Calculated properties

Task: estimate the r2SCAN+U result for Co5V2O12H4 (C2/m, #12).
Answer: nearest-neighbour O–H distance 0.97 Å, nearest-neighbour V–O distance 1.72 Å and nearest-neighbour Co–O distance 2.00 Å

Task: estimate the DFT (r2SCAN) result for LiHoPtSn (F-43m).
Answer: average Bader volume of Li 3.6 Å³, average Bader volume of Ho 16.3 Å³, average Bader volume of Pt 28.1 Å³ and average Bader volume of Sn 26.0 Å³

Task: estimate the DFT (r2SCAN) result for Sc2Ti3Si4 (P21/c).
Answer: elastic constant C46 -6.4 GPa

Q: What does r2SCAN+rVV10 give for Rb2Mo3As3 (P-6m2)?
A: The spectral width of the indefinite-permittivity range is 0.00 eV and the average interband dielectric loss factor ε″ over the 800–2500 nm band is 4.5.

Q: What does DFT (r2SCAN) give for KSbO3 (R-3, #148)?
A: The m* of holes parallel to the (001) plane is 7.2 m_0 and the hole effective mass along the c axis is 15 m_0.

Task: estimate the hybrid DFT (HSE06) result for CrAg2SrF8 (P2/m, #10).
Answer: computed smallest valence-to-conduction band separation at the same k-point 0.60 eV

Task: estimate the DFT (r2SCAN) result for Ba2AuSi (Cmcm).
Answer: average volume per atom 35.0 Å^3/atom

Q: What does r2SCAN+rVV10 give for GaSnSe (R-3m)?
A: The unscreened Drude plasma energy is 2.20 eV, the smallest eigenvalue of the unscreened plasma frequency tensor is 1.21 eV, the energy of the lowest-lying plasmon is 14.71 eV, the percentage of solar radiation absorbed by an opaque slab is 68 %, the light transmittance τv of a 10 nm layer is 48 % and the spectral width of the indefinite-permittivity range is 0.19 eV.

Q: What does hybrid DFT (HSE06) give for VSnTlF6 (P1, #1)?
A: The computed bandgap is 3.47 eV.

Task: estimate the DFT (r2SCAN) result for Ga2Rh4Mg5 (P-1, #2).
Answer: Rh 4d orbital occupancy per atom 8.7, band center ε_4d − EF of occupied Rh states -2.26 eV, Ga 4s orbital occupancy per atom 1.2, band center ε_4s − EF of occupied Ga states -7.10 eV, Ga 4p orbital occupancy per atom 2.4 and band center ε_4p − EF of occupied Ga states -3.71 eV

Task: estimate the DFT (r2SCAN) result for W4Cr9 (R-3m).
Answer: ωp 2.34 eV, r.m.s. Fermi speed 2.09 ×10⁵ m/s, bulk resistivity × electron mean free path 21.3 ×10⁻¹⁶ Ω m², lowest free-carrier plasma energy 1.90 eV, highest plasma frequency ωp in any direction 2.53 eV and electrical resistivity times electron mean free path (ρ·λ) for transport along the best axis 19.2 ×10⁻¹⁶ Ω m²

Task: estimate the DFT (r2SCAN) result for ZnAu3Ca2Si4 (P-4m2, #115).
Answer: density of states at the Fermi level with spin-orbit coupling 0.26 per eV per atom

Q: What does r2SCAN+rVV10 shifted to the HSE06 gap give for LiTlZrBr6 (P-31c)?
A: The static refractive index n(0) is 2.03, the clamped-ion dielectric permittivity ε(∞) is 4.13, the index of refraction n for 589 nm light is 2.14, the Δn(λ → ∞) is 0.027, the birefringence value (Δn) at λ = 589 nm is 0.041 and the νd is 12.

Q: What does DFT (r2SCAN) give for Pt2PdBa2 (Immm, #71)?
A: The computed bandgap is 0.00 eV.

As measured, Sn3Cs2Sb2S10 (monoclinic) has a density of 4.03 g/cm³ (X-ray).
Task: estimate the r2SCAN+rVV10 result for Sn3Cs2Sb2S10 (P21/c, #14).
Answer: shear elastic modulus 11.4 GPa, Young's modulus E 28.0 GPa, Poisson ratio (ν) 0.23, volumetric mass density 4.01 g cm⁻³, B 16.2 GPa and AU 0.73

Task: estimate the r2SCAN+U result for MnBaP2O7 (P21/c, #14).
Answer: magnetic moment per atom 0.00 μB per atom

Task: estimate the DFT (r2SCAN) result for Pd4GeSe8 (R-3m, #166).
Answer: band center ε_4p − EF of occupied Se states -3.54 eV

Task: estimate the DFT (r2SCAN) result for CaAuSi (P63/mmc).
Answer: average volume per atom 21.9 Å^3/atom

Q: What does DFT (r2SCAN) give for TiAgIn2 (P4/mmm)?
A: The average Bader volume of Ti is 13.0 Å³, the average Bader volume of Ag is 20.9 Å³ and the average Bader volume of In is 22.0 Å³.

Q: What does DFT (r2SCAN) give for SnAu14Ag (P4/mmm, #123)?
A: The abs. cross section per particle volume (small sphere in water, 400–700 nm) is 27 μm²/μm³ and the abs. cross section per particle volume (small sphere in water, 700–1350 nm) is 1.8 μm²/μm³.

Q: What does r2SCAN+U give for NpCoCa2O6 (P21/c, #14)?
A: The E_above_hull is 27 meV atom⁻¹ and the volumetric mass density is 6.19 g cm⁻³.

Q: What does DFT (r2SCAN) give for Zn5AuNi2Mg2 (P4/mbm, #127)?
A: The Ni 3d orbital occupancy per atom is 9.2, the band center ε_3d − EF of occupied Ni states is -1.88 eV, the Au 5d orbital occupancy per atom is 9.8, the band center ε_5d − EF of occupied Au states is -5.29 eV, the Zn 3d orbital occupancy per atom is 10 and the band center ε_3d − EF of occupied Zn states is -7.78 eV.

Q: What does DFT (r2SCAN) give for PtNi2Ti3 (P2/m, #10)?
A: The saturation magnetic polarisation Js is 0.24 T and the spin polarisation at the Fermi level is 19 %.

Q: What does DFT (r2SCAN) give for La7S (Cmcm, #63)?
A: The product of resistivity and electron mean free path along the least favourable axis is 34.6 ×10⁻¹⁶ Ω m² and the degree of spin polarization of the current is 5 %.